DFT results

Within DFT (PBEsol), a hafnium adatom on ruthenium (10-10) is found to have a shortest distance to an Ru atom at the most stable adsorption site of 2.56 Å, an adsorption height at the most stable site, measured from the clean surface's topmost atom of 1.49 Å, a Bader charge at the preferred adsorption site of 1.15 e and an adatom local spin magnetic moment, magnitude, by Hirshfeld analysis at the energetically most favorable site of 0.00 μB. Within DFT (r2SCAN), a primary knock-on sulfur atom in molybdenum disulfide (MoS2) (2H polytype (3 Mo neighbours), 150-atom box at 0 K on the r2SCAN+rVV10 lattice, knock-on aimed ~3° off one bond, into its partner, 3° from head-on at a bonded neighbour, 47° from the c axis, clearing the Mo atom 2.4 Å ahead by 0.1 Å, single 24.8 eV knock-on run) (remark: not checked against measurements) is found to have a stored defect energy after relaxation of 6.05 eV.